Computed values

Crystal & Space group & Method & Remark & m$_e$* [m_0] \\
\hline
trigonal Mg$_2$BaS$_3$ & P-3m1, trigonal & PBEsol & - & 0.47 \\
trigonal Cd$_6$S$_3$SeTe$_2$ & P3m1, trigonal & HSE06 & - & 0.13 \\
monoclinic Ga$_4$Ba$_2$Se$_3$STe$_4$ & Pm, monoclinic & r2SCAN & - & 0.36 \\
tetragonal In$_4$P$_2$AsSb & I-4, tetragonal & r2SCAN & - & 0.03 \\
rhombohedral Zn$_3$CdMgS$_5$ & R3m, rhombohedral & PBEsol+D3(BJ) & - & 0.17 \\
orthorhombic BiAu$_2$Cs$_4$Sb & Amm2, orthorhombic & AK13 & - & 0.83 \\
rhombohedral Sn$_2$PbSrO$_6$ & R3, rhombohedral & r2SCAN+rVV10 & - & 0.61 \\
orthorhombic Ta$_2$LiRbO$_6$ & Pmm2, orthorhombic & TASK & - & 0.51 \\
triclinic Sn$_4$Zn$_3$MgAs$_8$ & P1, triclinic & r2SCAN & - & 0.04 \\
HgAg2SiS4 & I-42m & mTASK & - & 0.27 \\
Mg3CdO4 & Cmmm & r2SCAN & - & 0.31 \\
orthorhombic CdBa$_2$S$_3$ & Immm, orthorhombic & GLLB-SC & - & 0.38 \\
tetragonal GaNaGeO$_4$ & I-4, tetragonal & LDA & - & 0.39 \\
Li2PbF6 & P-31m & TM & - & 0.80 \\
hexagonal ScRbPH & P6$_3$mc, hexagonal & PBEsol & - & 1.74 \\
RbZnScBr6 & P312 & r2SCAN+D3(BJ)+SOC & doubtful & 1.39 \\
KInS3 & Cmc21 & r2SCAN & - & 0.35 \\
YSAt & P21/m & r2SCAN+D3(BJ)+SOC & - & 1.14 \\
Na2CdSnBr6 & R3 & r2SCAN & - & 0.67 \\
triclinic AlInCu$_2$TeSe$_3$ & P1, triclinic & WC & doubtful: the gap is so narrow that the bands may be inverted & 0.04 \\
trigonal SnTlYI$_6$ & P312, trigonal & r2SCAN & doubtful & 2.71 \\
Na2AcYTe4 & P2/m & PBEsol & doubtful & 0.44 \\
rhombohedral IrKSe$_2$ & R3m, rhombohedral & MGGAC & - & 0.40 \\
tetragonal Al$_2$CS & I-42d, tetragonal & r2SCAN & - & 0.32 \\